First-principles data

LAK ΔSCF on r²SCAN geometries run on amorphous InGaZnO4 with a low mass density of 5.24 g cm⁻³, O atom (neighbours Ga at 1.84 Å (which has 4 O), Zn at 1.87 Å (3 O), Zn at 1.90 Å (3 O); 3.25 Å from the defect) at an O vacancy with one H 2.5 Å away (charge -1; as H on metal; the missing O was bonded to 1 In and 2 Zn; the metals nearest to the vacant site are Zn at 1.2 Å, In at 1.9 Å, Zn at 2.8 Å, Ga at 3.1 Å and Ga at 3.4 Å) (remark: not checked against measurements; a learned potential made the glass; metals trap two of the electrons, and in HSE06 such forms are almost never as stable as charge +1; without the cell's charged background, about 0.2 eV higher per unit of positive charge) finished: oxygen 1s core-level binding energy minus its mean value in the film without defects = 0.79 eV
r²SCAN with half a core hole run on amorphous ternary oxide containing indium and gallium in a mole ratio of 1 to 2, O atom (neighbours Ga at 1.86 Å (which has 5 O), Ga at 1.90 Å (5 O), In at 2.09 Å (5 O)), defect-free quenched configuration #8, spectral broadening 1 eV, measured ZnO peak used as the energy calibration standard (remark: such values missed their lab check; a learned potential made the glass) finished: O K-edge XAS peak position (5th of 5 peaks) = 546.5 eV
ωB97M-V//ωB97X-D3(BJ) run on gas-phase formation of MoH(O)2Cl and GeH3Cl from MoO2Cl2 and GeH4 via ligand exchange (remark: not checked against measurements) finished: ΔH_rxn at 298 K = 54.8 kJ mol⁻¹, Gibbs free energy change for the reaction at 100 °C and 1 bar = 46.1 kJ mol⁻¹, Gibbs free energy change for the reaction at 200 °C and 1 bar = 43.7 kJ mol⁻¹, Gibbs free energy change for the reaction at 300 °C and 1 bar = 41.2 kJ mol⁻¹, Gibbs free energy change for the reaction at 400 °C and 1 bar = 38.8 kJ mol⁻¹
DD-PBE0 run on an O vacancy holding one H in amorphous In-Hf-Zn oxide (In:Hf:Zn = 3:1:2) (remark: a learned potential made the glass; not checked against measurements) finished: site-to-site standard deviation of the H incorporation energy into the vacancy from H2 gas, per H, q = 0 (empty) and q = +1 (filled), EF at the CBM = 0.55 eV, site-to-site standard deviation of the H incorporation energy into the vacancy from H2 gas, per H, q = +2 (empty) and q = +1 (filled), EF at the CBM = 0.37 eV